DFT results

r²SCAN gives ordered SrAu2In1.5Al0.5 in P-4m2 a real part of the dielectric constant at a wavelength of 633 nm of -13 and an imaginary relative permittivity (2nk) at 633 nm of 20.